Relaxed structures from a DFT study of interstitial N at the C core of the basal 90° Shockley partial in SiC (P63mc)

They can include metastable forms and reference structures, such as a clean host or a free molecule. Learned potentials proposed many of the starting structures, and made any amorphous part.

The defect in the dipole's cell (C448NSi448, charge -1), relaxed in r2SCAN:
897
Lattice="19.5304 -20.1947 -1.4829 17.7455 20.1947 1.5496 0 0 12.3107" pbc="T T T"
Si 5.351 -2.255 -0.082
C 19.1 -17.971 -0.031
Si 20.9 -17.348 -0.032
C 20.981 -15.452 -0.009
C 15.687 -15.425 -0.012
Si 17.461 -14.802 -0.007
Si 22.776 -14.829 -0.005
C 17.498 -12.909 0.014
C 22.813 -12.921 0.021
Si 15.735 -12.276 0.016
Si 21.041 -12.287 0.02
Si 26.388 -12.315 0.041
C 10.428 -10.416 0.028
C 15.736 -10.398 0.034
C 21.051 -10.391 0.039
C 26.399 -10.395 0.049
Si 13.962 -9.779 0.035
Si 19.272 -9.761 0.041
Si 24.619 -9.748 0.047
C 8.648 -7.951 0.017
Si 10.418 -7.348 0.043
C 31.811 -5.317 0.029
Si 6.926 -4.854 -0.01
Si 28.179 -4.575 0.037
C 6.993 -3.01 -0.036
C 33.733 -2.812 -0.002
C 28.169 -2.602 0.002
Si 31.966 -2.15 -0.02
C 13.942 -7.903 0.054
C 19.251 -7.864 0.06
C 24.616 -7.83 0.063
C 29.972 -7.825 0.051
Si 15.696 -7.26 0.061
Si 21.022 -7.231 0.065
Si 26.399 -7.177 0.065
C 10.415 -5.503 0.065
C 15.648 -5.378 0.083
C 20.97 -5.34 0.086
C 26.383 -5.256 0.08
Si 12.151 -4.826 0.082
Si 17.394 -4.729 0.088
Si 22.738 -4.693 0.093
C 12.121 -2.966 0.121
C 17.286 -2.837 0.11
C 22.624 -2.799 0.123
Si 10.356 -2.401 0.138
Si 15.488 -2.223 0.117
Si 20.796 -2.188 0.116
Si 26.226 -2.075 0.131
C 15.272 -0.337 0.14
C 20.581 -0.304 0.135
Si 18.774 0.321 0.123
Si 13.442 0.271 0.174
Si 24.048 0.369 0.193
C 10.124 -0.573 0.278
C 25.843 -0.22 0.3
C 8.613 -0.675 0.392
C 29.619 -0.195 1.305
C 2.933 -0.321 1.416
Si 4.779 0.279 1.377
Si 31.409 0.386 1.428
C 4.935 2.175 1.432
Si 6.774 2.749 1.424
Si 18.243 -17.334 1.509
C 23.654 -15.473 1.529
C 18.326 -15.442 1.529
Si 14.832 -14.777 1.53
Si 20.109 -14.813 1.533
C 7.777 -5.496 1.546
C 4.434 -2.874 1.471
C 30.997 -2.759 1.532
Si 7.847 -2.436 1.519
Si 2.714 -2.215 1.464
Si 34.668 -2.186 1.53
Si 29.208 -2.051 1.502
C 34.876 -0.292 1.492
Si 36.681 0.332 1.505
C 31.584 2.274 1.501
Si 33.358 2.881 1.514
Si 28.165 3.021 1.527
C 6.818 4.67 1.488
C 28.178 4.868 1.543
Si 8.625 5.279 1.549
Si 29.947 5.451 1.541
C 8.635 7.218 1.548
C 12.205 9.777 1.549
Si 10.429 10.438 1.541
C 15.798 12.309 1.533
C 21.096 12.278 1.542
Si 17.584 12.931 1.532
Si 22.868 12.885 1.546
Si 12.241 12.974 1.529
C 17.642 14.823 1.513
C 22.9 14.751 1.527
Si 14.098 15.484 1.507
Si 19.436 15.452 1.512
C 19.552 17.349 1.482
Si 17.811 17.995 1.479
C 14.856 -12.895 1.551
C 20.149 -12.913 1.555
C 25.486 -12.944 1.571
Si 13.09 -12.271 1.553
Si 18.382 -12.283 1.556
Si 23.711 -12.295 1.564
C 13.087 -10.406 1.571
C 18.388 -10.395 1.575
C 23.724 -10.388 1.582
Si 11.311 -9.804 1.57
Si 16.612 -9.765 1.577
Si 21.942 -9.755 1.582
Si 27.291 -9.747 1.591
C 11.301 -7.944 1.582
C 16.589 -7.877 1.596
C 21.928 -7.851 1.6
C 27.296 -7.818 1.6
Si 7.767 -7.346 1.551
Si 13.053 -7.299 1.597
Si 18.352 -7.243 1.602
Si 23.707 -7.21 1.605
Si 29.079 -7.171 1.589
C 13.023 -5.432 1.624
C 18.298 -5.357 1.623
C 23.666 -5.31 1.626
C 29.092 -5.235 1.577
Si 9.542 -4.901 1.603
Si 14.753 -4.754 1.627
Si 20.055 -4.714 1.629
Si 30.924 -4.66 1.565
Si 25.446 -4.645 1.63
C 10.496 2.087 1.625
C 15.94 2.2 1.639
C 21.251 2.229 1.643
C 26.43 2.389 1.639
Si 12.296 2.762 1.629
Si 17.7 2.835 1.633
Si 22.987 2.877 1.644
C 12.234 4.67 1.593
C 17.615 4.725 1.607
C 22.922 4.76 1.611
Si 14.018 5.328 1.596
Si 19.379 5.364 1.606
Si 24.663 5.432 1.598
C 13.991 7.238 1.575
C 19.339 7.256 1.584
C 24.643 7.3 1.581
C 29.953 7.32 1.561
Si 12.202 7.861 1.565
Si 17.558 7.878 1.578
Si 22.869 7.895 1.583
Si 28.179 7.923 1.566
C 17.549 9.77 1.559
C 22.855 9.765 1.568
Si 15.776 10.406 1.552
Si 21.087 10.396 1.561
Si 26.397 10.384 1.573
C 9.559 -3.07 1.656
C 14.662 -2.863 1.657
C 19.939 -2.822 1.652
C 25.353 -2.746 1.667
Si 12.871 -2.27 1.667
Si 18.129 -2.203 1.65
Si 23.489 -2.157 1.667
N 7.964 -0.748 1.664
C 12.597 -0.384 1.742
C 17.928 -0.317 1.663
C 23.222 -0.279 1.718
Si 16.112 0.306 1.672
Si 21.421 0.338 1.678
Si 10.717 0.184 1.823
Si 26.624 0.544 1.881
Si 28.831 0.548 2.809
Si 7.328 0.184 2.912
C 19.098 -17.971 3.046
Si 20.897 -17.347 3.046
Si 5.319 -2.27 3.016
C 5.514 -0.365 2.963
C 32.234 -0.263 2.98
Si 2.07 0.317 2.966
Si 34.033 0.348 3.026
C 7.654 2.084 2.97
C 2.236 2.21 2.986
C 29.007 2.394 3.044
Si 4.053 2.82 2.979
Si 30.766 2.943 3.047
Si 5.929 5.33 3.026
C 14.974 14.84 3.05
Si 16.778 15.464 3.047
C 16.892 17.362 3.022
C 20.98 -15.451 3.068
C 15.687 -15.425 3.065
Si 17.461 -14.802 3.071
Si 22.774 -14.827 3.072
C 17.498 -12.909 3.092
C 22.812 -12.92 3.097
Si 15.735 -12.276 3.093
Si 21.04 -12.287 3.097
Si 26.387 -12.313 3.117
C 10.428 -10.416 3.106
C 15.736 -10.398 3.112
C 21.051 -10.391 3.117
C 26.398 -10.394 3.126
Si 13.962 -9.779 3.114
Si 19.271 -9.76 3.118
Si 24.619 -9.747 3.125
C 8.647 -7.954 3.096
C 13.942 -7.904 3.132
C 19.251 -7.864 3.137
C 24.616 -7.829 3.141
C 29.972 -7.825 3.128
Si 10.417 -7.351 3.12
Si 15.696 -7.259 3.138
Si 21.022 -7.231 3.142
Si 26.399 -7.177 3.142
C 10.409 -5.505 3.143
C 31.811 -5.317 3.107
Si 6.923 -4.874 3.084
Si 28.179 -4.575 3.114
C 6.982 -3.034 3.067
C 33.733 -2.812 3.075
C 28.169 -2.601 3.08
Si 31.966 -2.15 3.058
C 34.202 2.239 3.051
Si 9.529 2.669 3.124
C 9.519 4.617 3.107
C 14.935 4.708 3.141
C 20.276 4.737 3.15
C 25.545 4.831 3.138
C 30.811 4.816 3.075
Si 11.314 5.288 3.123
Si 16.708 5.351 3.141
Si 22.03 5.382 3.146
Si 27.3 5.467 3.093
C 11.307 7.217 3.104
C 16.67 7.25 3.12
C 21.996 7.266 3.125
C 27.295 7.326 3.103
Si 9.528 7.862 3.088
Si 14.883 7.87 3.112
Si 20.219 7.882 3.121
Si 25.519 7.914 3.117
C 9.536 9.788 3.08
C 14.881 9.771 3.093
C 20.206 9.764 3.103
C 25.511 9.772 3.112
Si 13.104 10.415 3.085
Si 18.437 10.403 3.095
Si 23.737 10.386 3.106
C 13.125 12.328 3.07
C 18.455 12.298 3.075
C 23.738 12.256 3.09
Si 14.919 12.944 3.068
Si 20.233 12.918 3.077
C 20.286 14.806 3.057
Si 22.072 15.421 3.056
C 15.648 -5.377 3.161
C 20.97 -5.339 3.163
C 26.384 -5.256 3.157
Si 12.134 -4.814 3.16
Si 17.393 -4.728 3.166
Si 22.738 -4.693 3.171
C 12.077 -2.929 3.201
C 17.283 -2.836 3.188
C 22.624 -2.799 3.2
Si 10.3 -2.397 3.223
Si 15.485 -2.22 3.195
Si 20.796 -2.187 3.193
Si 26.226 -2.075 3.209
C 15.263 -0.334 3.219
C 20.581 -0.304 3.212
Si 18.774 0.322 3.2
C 13.242 2.168 3.182
C 18.608 2.214 3.176
C 23.868 2.259 3.189
Si 15.016 2.814 3.172
Si 20.358 2.851 3.176
Si 25.57 2.971 3.175
Si 13.429 0.272 3.256
Si 24.049 0.369 3.271
C 25.843 -0.22 3.377
C 9.881 -0.562 3.499
C 8.271 -0.55 4.264
C 29.619 -0.195 4.383
C 2.886 -0.319 4.519
Si 4.695 0.292 4.492
Si 31.409 0.386 4.505
C 4.917 2.187 4.521
Si 6.761 2.772 4.516
C 18 19.89 4.526
Si 18.242 -17.334 4.588
C 23.649 -15.463 4.609
C 18.326 -15.442 4.607
Si 14.832 -14.777 4.608
Si 20.108 -14.812 4.611
C 14.856 -12.895 4.629
C 20.149 -12.913 4.632
C 25.484 -12.937 4.648
Si 13.09 -12.271 4.631
Si 18.382 -12.283 4.634
Si 23.709 -12.292 4.642
C 13.087 -10.407 4.648
Si 11.311 -9.804 4.648
Si 7.768 -7.354 4.633
C 7.779 -5.508 4.628
Si 30.924 -4.66 4.643
C 4.417 -2.884 4.559
C 30.997 -2.759 4.61
Si 7.876 -2.394 4.558
Si 2.7 -2.217 4.551
Si 34.667 -2.186 4.608
Si 29.208 -2.051 4.579
C 34.874 -0.292 4.57
Si 36.679 0.331 4.584
C 31.584 2.274 4.578
Si 33.358 2.881 4.592
Si 28.166 3.021 4.605
C 6.811 4.682 4.566
C 28.178 4.868 4.621
Si 8.622 5.284 4.628
Si 29.947 5.451 4.619
C 8.633 7.22 4.626
C 29.953 7.319 4.639
Si 12.202 7.861 4.642
Si 28.179 7.923 4.644
C 12.205 9.777 4.626
C 17.549 9.769 4.637
C 22.855 9.764 4.647
Si 10.429 10.438 4.618
Si 15.775 10.406 4.629
Si 21.087 10.394 4.639
C 15.798 12.309 4.61
C 21.094 12.277 4.62
Si 17.583 12.931 4.61
Si 22.866 12.881 4.624
Si 12.241 12.974 4.606
C 22.895 14.749 4.608
C 17.641 14.823 4.591
Si 14.098 15.484 4.585
Si 19.434 15.451 4.59
C 19.548 17.348 4.561
Si 17.808 17.994 4.556
C 18.388 -10.395 4.653
C 23.723 -10.386 4.659
Si 16.612 -9.765 4.654
Si 21.941 -9.754 4.66
Si 27.291 -9.745 4.668
C 11.301 -7.944 4.66
C 16.589 -7.877 4.674
C 21.928 -7.85 4.678
C 27.296 -7.817 4.677
Si 13.052 -7.295 4.671
Si 18.352 -7.243 4.679
Si 23.707 -7.209 4.683
Si 29.079 -7.17 4.666
C 13.019 -5.423 4.695
C 18.298 -5.356 4.7
C 23.666 -5.31 4.703
C 29.092 -5.235 4.655
Si 9.538 -4.914 4.686
Si 14.751 -4.752 4.703
Si 20.055 -4.714 4.706
Si 25.446 -4.645 4.707
C 9.553 -3.084 4.746
C 14.654 -2.86 4.73
C 19.939 -2.821 4.729
C 25.353 -2.746 4.745
Si 12.864 -2.26 4.746
Si 18.13 -2.202 4.727
Si 23.489 -2.157 4.744
C 17.928 -0.317 4.739
Si 16.112 0.307 4.746
C 10.504 2.086 4.709
C 15.94 2.201 4.715
C 21.251 2.229 4.72
C 26.43 2.389 4.716
Si 12.299 2.764 4.708
Si 17.701 2.836 4.71
Si 22.988 2.877 4.722
C 12.235 4.67 4.671
C 17.615 4.725 4.685
C 22.922 4.76 4.689
Si 14.018 5.328 4.673
Si 19.379 5.364 4.683
Si 24.664 5.432 4.676
C 13.99 7.238 4.653
C 19.339 7.256 4.663
C 24.643 7.3 4.659
Si 17.558 7.878 4.656
Si 22.869 7.894 4.661
Si 26.397 10.381 4.651
C 12.577 -0.377 4.819
C 23.223 -0.279 4.796
Si 21.423 0.338 4.755
Si 10.69 0.182 4.941
Si 26.624 0.544 4.959
Si 7.475 0.211 5.837
Si 28.831 0.548 5.886
C 5.597 -0.357 5.979
C 7.672 2.117 6.04
C 19.096 -17.969 6.127
Si 20.895 -17.344 6.127
C 15.687 -15.425 6.143
C 20.979 -15.449 6.147
Si 17.461 -14.802 6.149
Si 6.934 -4.849 6.149
C 7.007 -2.979 6.114
Si 5.328 -2.256 6.08
Si 31.966 -2.15 6.136
C 32.234 -0.263 6.058
Si 2.047 0.321 6.057
Si 34.033 0.348 6.104
C 2.228 2.215 6.068
C 34.202 2.238 6.129
C 29.007 2.394 6.122
Si 4.043 2.833 6.061
Si 30.766 2.943 6.125
Si 5.923 5.342 6.104
C 13.125 12.328 6.148
Si 14.919 12.944 6.146
C 14.973 14.84 6.128
C 20.282 14.803 6.136
Si 22.065 15.418 6.139
Si 16.777 15.464 6.126
C 16.891 17.362 6.101
Si 22.772 -14.822 6.152
C 17.498 -12.908 6.169
C 22.812 -12.916 6.176
Si 15.735 -12.276 6.171
Si 21.039 -12.285 6.176
Si 26.387 -12.309 6.195
C 10.429 -10.416 6.184
C 15.735 -10.398 6.189
C 21.051 -10.39 6.195
C 26.398 -10.391 6.204
Si 13.961 -9.778 6.19
Si 19.271 -9.76 6.196
Si 24.618 -9.746 6.203
C 8.648 -7.954 6.177
C 13.941 -7.901 6.208
C 19.251 -7.864 6.214
C 24.615 -7.829 6.218
C 29.972 -7.824 6.206
Si 10.419 -7.352 6.2
Si 15.696 -7.259 6.215
Si 21.022 -7.231 6.22
Si 26.399 -7.177 6.22
C 10.412 -5.506 6.223
C 15.647 -5.376 6.237
C 20.971 -5.339 6.24
C 26.384 -5.255 6.235
C 31.811 -5.317 6.185
Si 12.138 -4.816 6.239
Si 17.393 -4.728 6.242
Si 22.739 -4.693 6.248
Si 28.179 -4.575 6.192
C 33.732 -2.812 6.153
C 28.169 -2.601 6.158
Si 9.541 2.692 6.201
Si 15.02 2.816 6.248
C 9.524 4.63 6.185
C 14.936 4.71 6.218
C 20.277 4.737 6.227
C 25.545 4.831 6.215
C 30.811 4.816 6.152
Si 11.318 5.295 6.201
Si 16.709 5.352 6.218
Si 22.031 5.382 6.224
Si 27.3 5.467 6.171
C 11.309 7.221 6.182
C 16.671 7.251 6.197
C 21.996 7.267 6.203
C 27.295 7.326 6.181
Si 9.529 7.866 6.165
Si 14.884 7.871 6.189
Si 20.219 7.883 6.199
Si 25.519 7.914 6.195
C 9.536 9.79 6.157
C 14.881 9.772 6.17
C 20.206 9.765 6.181
C 25.511 9.772 6.191
Si 13.104 10.416 6.163
Si 18.437 10.403 6.173
Si 23.737 10.386 6.184
C 18.454 12.297 6.154
C 23.737 12.255 6.169
Si 20.232 12.917 6.155
C 12.087 -2.933 6.279
C 17.283 -2.836 6.263
C 22.625 -2.799 6.278
Si 10.319 -2.403 6.305
Si 15.485 -2.22 6.269
Si 20.797 -2.187 6.27
Si 26.226 -2.075 6.287
C 15.266 -0.334 6.291
C 20.583 -0.304 6.288
Si 13.434 0.276 6.328
Si 18.777 0.322 6.275
Si 24.049 0.369 6.349
C 13.249 2.17 6.258
C 18.609 2.215 6.253
C 23.868 2.26 6.267
Si 20.358 2.851 6.253
Si 25.57 2.971 6.253
C 25.843 -0.22 6.455
C 9.908 -0.566 6.579
C 8.328 -0.551 7.222
C 29.619 -0.195 7.461
Si 4.746 0.297 7.535
C 4.436 -2.874 7.631
Si 7.893 -2.377 7.64
Si 2.713 -2.214 7.625
C 2.917 -0.316 7.58
Si 31.409 0.386 7.583
C 4.928 2.194 7.587
Si 6.768 2.792 7.579
C 6.811 4.697 7.637
C 19.544 17.347 7.645
Si 17.804 17.994 7.638
C 17.987 19.891 7.612
Si 18.241 -17.333 7.667
C 23.652 -15.464 7.685
C 18.325 -15.441 7.685
Si 14.832 -14.777 7.686
Si 20.108 -14.811 7.69
C 14.856 -12.895 7.706
C 20.149 -12.912 7.711
C 25.484 -12.934 7.726
Si 13.09 -12.271 7.708
Si 18.382 -12.283 7.712
Si 23.709 -12.291 7.72
C 13.087 -10.406 7.725
C 18.388 -10.394 7.731
C 23.723 -10.385 7.737
Si 11.312 -9.803 7.726
Si 16.612 -9.765 7.732
Si 21.941 -9.753 7.738
Si 27.291 -9.745 7.747
C 11.302 -7.943 7.739
Si 7.767 -7.34 7.71
Si 13.054 -7.296 7.749
Si 29.079 -7.17 7.744
C 7.779 -5.486 7.702
C 29.092 -5.235 7.732
Si 30.923 -4.66 7.721
C 30.997 -2.759 7.688
Si 34.666 -2.186 7.688
Si 29.208 -2.051 7.657
C 34.871 -0.292 7.651
Si 36.673 0.333 7.666
C 31.584 2.274 7.656
Si 33.358 2.881 7.67
Si 28.165 3.021 7.683
C 12.239 4.675 7.748
C 28.178 4.868 7.699
Si 8.624 5.292 7.705
Si 29.947 5.451 7.697
C 8.634 7.226 7.704
C 13.992 7.24 7.73
C 19.339 7.257 7.74
C 24.643 7.3 7.737
C 29.953 7.319 7.717
Si 12.203 7.864 7.72
Si 17.558 7.879 7.734
Si 22.869 7.895 7.739
Si 28.179 7.923 7.721
C 12.206 9.779 7.703
C 17.549 9.77 7.715
C 22.856 9.765 7.725
Si 10.429 10.439 7.696
Si 15.775 10.407 7.707
Si 21.088 10.397 7.717
Si 26.397 10.382 7.731
C 15.798 12.309 7.688
C 21.098 12.282 7.698
Si 17.583 12.931 7.689
Si 22.872 12.888 7.703
Si 12.241 12.974 7.684
C 17.64 14.823 7.67
C 22.906 14.761 7.685
Si 14.098 15.485 7.663
Si 19.432 15.451 7.67
C 16.589 -7.877 7.75
C 21.928 -7.85 7.756
C 27.295 -7.817 7.755
Si 18.352 -7.243 7.756
Si 23.706 -7.209 7.761
C 13.022 -5.426 7.773
C 18.298 -5.356 7.776
C 23.666 -5.31 7.781
Si 9.542 -4.907 7.765
Si 14.754 -4.753 7.78
Si 20.056 -4.714 7.783
Si 25.446 -4.645 7.785
C 9.564 -3.079 7.82
C 14.662 -2.861 7.806
C 19.94 -2.822 7.805
C 25.353 -2.746 7.823
Si 12.875 -2.262 7.825
Si 18.132 -2.202 7.802
Si 23.489 -2.157 7.822
C 17.933 -0.317 7.813
Si 16.121 0.308 7.818
Si 21.422 0.338 7.833
C 10.516 2.092 7.777
C 15.944 2.202 7.792
C 21.251 2.229 7.798
C 26.43 2.389 7.794
Si 12.307 2.769 7.784
Si 17.703 2.837 7.787
Si 22.987 2.877 7.799
C 17.617 4.726 7.762
C 22.922 4.76 7.767
Si 14.021 5.331 7.751
Si 19.38 5.365 7.761
Si 24.663 5.432 7.753
C 12.602 -0.377 7.89
C 23.222 -0.279 7.874
Si 10.73 0.186 8.009
Si 26.624 0.544 8.037
Si 7.492 0.239 8.803
C 5.62 -0.348 9.033
Si 28.831 0.548 8.964
C 32.232 -0.263 9.137
Si 2.069 0.321 9.127
C 7.677 2.139 9.091
C 2.234 2.215 9.143
Si 4.051 2.83 9.134
C 19.099 -17.97 9.203
Si 20.899 -17.346 9.203
C 15.687 -15.425 9.221
C 20.981 -15.45 9.224
Si 17.461 -14.802 9.227
Si 22.775 -14.826 9.23
C 17.498 -12.908 9.247
Si 15.735 -12.276 9.249
Si 6.944 -4.819 9.233
C 7.037 -2.948 9.216
C 33.732 -2.812 9.232
C 28.169 -2.602 9.235
Si 5.355 -2.251 9.156
Si 31.965 -2.15 9.214
Si 34.031 0.349 9.183
C 34.201 2.239 9.208
C 29.007 2.394 9.2
Si 30.766 2.943 9.203
C 30.811 4.816 9.23
Si 5.925 5.347 9.179
Si 27.3 5.467 9.249
Si 9.53 7.868 9.244
C 9.536 9.792 9.235
C 14.881 9.772 9.248
Si 13.104 10.416 9.241
C 13.125 12.329 9.226
C 18.457 12.299 9.231
C 23.74 12.26 9.246
Si 14.919 12.944 9.224
Si 20.235 12.92 9.233
C 14.973 14.84 9.206
C 20.288 14.807 9.213
Si 22.073 15.426 9.217
Si 16.776 15.465 9.204
C 16.888 17.362 9.181
C 22.813 -12.919 9.254
Si 21.041 -12.286 9.254
Si 26.387 -12.312 9.274
C 10.428 -10.416 9.261
C 15.736 -10.398 9.267
C 21.051 -10.39 9.272
C 26.398 -10.393 9.282
Si 13.962 -9.779 9.267
Si 19.271 -9.76 9.274
Si 24.618 -9.746 9.281
C 8.648 -7.95 9.251
C 13.943 -7.904 9.284
C 19.251 -7.864 9.292
C 24.615 -7.829 9.296
C 29.972 -7.824 9.284
Si 10.419 -7.349 9.278
Si 15.697 -7.26 9.292
Si 21.022 -7.231 9.298
Si 26.399 -7.177 9.298
C 10.412 -5.502 9.302
C 15.65 -5.378 9.313
C 20.97 -5.339 9.318
C 26.383 -5.255 9.313
C 31.811 -5.317 9.263
Si 12.141 -4.818 9.317
Si 17.395 -4.729 9.319
Si 22.738 -4.693 9.326
Si 28.179 -4.575 9.27
C 17.289 -2.838 9.34
Si 15.494 -2.221 9.345
Si 20.796 -2.188 9.348
C 13.256 2.17 9.333
C 18.608 2.214 9.332
C 23.867 2.259 9.345
Si 9.55 2.695 9.27
Si 15.024 2.818 9.325
Si 20.358 2.851 9.332
Si 25.57 2.971 9.331
C 9.528 4.634 9.259
C 14.939 4.711 9.296
C 20.276 4.737 9.305
C 25.545 4.831 9.293
Si 11.321 5.298 9.277
Si 16.711 5.353 9.296
Si 22.03 5.382 9.302
C 11.31 7.223 9.259
C 16.672 7.252 9.275
C 21.996 7.267 9.281
C 27.294 7.326 9.259
Si 14.885 7.872 9.267
Si 20.22 7.884 9.277
Si 25.519 7.914 9.273
C 20.207 9.767 9.259
C 25.51 9.772 9.269
Si 18.438 10.404 9.251
Si 23.738 10.389 9.262
C 12.098 -2.938 9.354
C 22.624 -2.799 9.356
Si 10.333 -2.396 9.38
Si 26.226 -2.075 9.364
C 15.286 -0.335 9.361
C 20.582 -0.304 9.367
Si 13.468 0.274 9.394
Si 18.775 0.321 9.354
Si 24.048 0.369 9.427
C 25.843 -0.22 9.533
C 9.951 -0.55 9.614
C 8.384 -0.513 10.131
C 29.618 -0.195 10.539
Si 4.769 0.294 10.606
Si 6.77 2.797 10.648
Si 18.243 -17.333 10.743
C 4.437 -2.872 10.701
Si 2.719 -2.213 10.697
Si 29.208 -2.051 10.735
C 2.932 -0.316 10.653
C 34.875 -0.292 10.727
Si 36.681 0.332 10.741
Si 31.408 0.386 10.661
C 4.935 2.192 10.661
C 31.584 2.274 10.734
Si 33.358 2.882 10.748
C 6.815 4.699 10.711
C 17.642 14.824 10.747
Si 14.097 15.484 10.741
Si 19.435 15.453 10.746
C 19.55 17.35 10.718
Si 17.809 17.995 10.713
C 18 19.892 10.685
C 23.656 -15.472 10.764
C 18.326 -15.441 10.762
Si 14.831 -14.777 10.763
Si 20.109 -14.813 10.767
C 14.856 -12.895 10.784
C 20.15 -12.913 10.788
C 25.487 -12.943 10.806
Si 13.09 -12.271 10.786
Si 18.382 -12.283 10.79
Si 23.712 -12.295 10.799
C 13.087 -10.406 10.803
C 18.388 -10.395 10.808
C 23.724 -10.388 10.815
Si 11.312 -9.803 10.803
Si 16.612 -9.765 10.81
Si 21.942 -9.755 10.815
Si 27.291 -9.747 10.825
C 11.302 -7.944 10.815
C 16.589 -7.877 10.829
C 21.928 -7.851 10.834
C 27.295 -7.817 10.833
Si 7.768 -7.341 10.784
Si 13.055 -7.3 10.825
Si 18.352 -7.243 10.834
Si 23.706 -7.209 10.839
Si 29.079 -7.171 10.822
C 7.782 -5.49 10.776
C 13.027 -5.433 10.847
C 29.092 -5.235 10.81
Si 9.539 -4.892 10.842
Si 30.923 -4.66 10.798
C 30.997 -2.759 10.766
Si 7.938 -2.283 10.802
Si 34.668 -2.186 10.764
C 10.525 2.087 10.847
Si 28.165 3.021 10.76
C 12.241 4.677 10.825
C 17.616 4.725 10.84
C 22.921 4.76 10.844
C 28.178 4.868 10.776
Si 8.627 5.292 10.781
Si 14.022 5.332 10.828
Si 19.379 5.364 10.839
Si 24.663 5.432 10.831
Si 29.947 5.451 10.774
C 8.635 7.225 10.781
C 13.993 7.241 10.808
C 19.339 7.257 10.818
C 24.643 7.3 10.815
C 29.953 7.32 10.794
Si 12.204 7.864 10.798
Si 17.558 7.879 10.812
Si 22.869 7.896 10.816
Si 28.179 7.923 10.799
C 12.206 9.779 10.781
C 17.549 9.77 10.792
C 22.856 9.766 10.802
Si 10.429 10.439 10.774
Si 15.776 10.407 10.785
Si 21.09 10.399 10.795
Si 26.397 10.384 10.806
C 15.798 12.309 10.766
C 21.101 12.285 10.776
Si 17.584 12.932 10.766
Si 22.876 12.896 10.781
Si 12.241 12.974 10.762
C 22.914 14.77 10.762
C 18.298 -5.357 10.855
C 23.666 -5.31 10.859
Si 14.757 -4.756 10.857
Si 20.055 -4.714 10.862
Si 25.446 -4.645 10.863
C 9.581 -3.064 10.898
C 14.672 -2.866 10.882
C 19.94 -2.822 10.884
C 25.353 -2.746 10.9
Si 12.888 -2.274 10.902
Si 18.131 -2.203 10.882
Si 23.488 -2.157 10.9
C 12.656 -0.385 10.942
C 17.93 -0.318 10.895
Si 16.116 0.306 10.902
Si 21.421 0.338 10.911
C 15.941 2.2 10.872
C 21.25 2.229 10.876
C 26.43 2.389 10.872
Si 12.309 2.772 10.858
Si 17.702 2.836 10.866
Si 22.987 2.876 10.877
C 23.221 -0.279 10.951
Si 10.827 0.178 11.039
Si 26.624 0.544 11.115
Si 7.545 0.279 11.732
Si 28.831 0.548 12.042
C 5.66 -0.356 12.1
C 32.234 -0.263 12.214
Si 2.075 0.319 12.2
C 7.678 2.146 12.171
C 2.238 2.213 12.219
Si 4.057 2.821 12.212
Si 34.033 0.349 12.259
C 34.202 2.239 12.285
C 29.007 2.394 12.278
Si 9.548 2.687 12.34
Si 30.766 2.943 12.28
C 9.53 4.629 12.335
C 30.811 4.816 12.308
Si 5.931 5.332 12.262
Si 27.3 5.467 12.326
C 11.31 7.221 12.337
C 27.294 7.326 12.336
Si 9.53 7.864 12.322
Si 14.884 7.871 12.345
Si 25.519 7.914 12.35
C 9.536 9.79 12.313
C 14.881 9.772 12.326
C 20.206 9.766 12.335
C 25.511 9.773 12.346
Si 13.104 10.416 12.319
Si 18.438 10.404 12.328
Si 23.738 10.389 12.338
C 13.125 12.328 12.303
C 18.456 12.299 12.308
C 23.74 12.26 12.323
Si 14.919 12.944 12.301
Si 20.235 12.92 12.31
C 14.974 14.84 12.283
C 20.288 14.807 12.289
Si 22.073 15.426 12.291
Si 16.778 15.465 12.281
C 16.892 17.362 12.257
C 13.245 2.167 12.415
C 18.607 2.214 12.41
C 23.867 2.259 12.422
Si 15.018 2.814 12.405
Si 20.357 2.85 12.409
Si 25.57 2.971 12.408
C 14.936 4.709 12.374
C 20.276 4.736 12.383
C 25.545 4.831 12.371
Si 11.319 5.295 12.354
Si 16.709 5.351 12.374
Si 22.03 5.382 12.379
C 16.671 7.251 12.353
C 21.996 7.267 12.358
Si 20.219 7.883 12.354
C 18.004 19.891 13.76
